Calculated properties

Heusler Rh2MnGe (Fm-3m, #225)
functional: OFR2
remark: in its own antiferromagnetic order
net moment: 0.0 μB per atom
expt.: saturation moment per atom 1.07 μB (L2_1)

FeSi2 (Cmce)
functional: BLYP
net moment: 0.0 μB per atom

hexagonal Fe2P (P-62m, #189)
functional: DFT-PBE
net moment: 1.0 μB per atom
expt.: saturation moment per atom 0.98 μB (hexagonal)

stannite-type Cu2CoSnS4
functional: DFT (r2SCAN)
remark: in its own antiferromagnetic order
net moment: 0.0 μB per atom

B2 RuGa (Pm-3m)
functional: LAK
net moment: 0.1 μB per atom

cubic LaV2Al20 (Fd-3m, #227)
functional: r2SCAN0
net moment: 0.0 μB per atom

orthorhombic LuCoC2 (Amm2, #38)
functional: HSE06+D3
net moment: 0.0 μB per atom

CdI2-type VCl2 (P-3m1, #164)
functional: BLYP
remark: it relaxed far from the starting structure; in its own antiferromagnetic order
net moment: 0.0 μB per atom

alpha-NiS (P63/mmc)
functional: r2SCAN0
remark: in its own antiferromagnetic order
net moment: 0.0 μB per atom

tetragonal FeSe
functional: BEEF-vdW
remark: in its own antiferromagnetic order
net moment: 0.0 μB per atom

C16 Zr2Ni (I4/mcm)
functional: revTPSS
net moment: 0.0 μB per atom

cubic Co2FeSi (Fm-3m, #225)
functional: DFT-PBE
net moment: 1.4 μB per atom
expt.: saturation moment per atom 1.5 μB (L2_1 Heusler)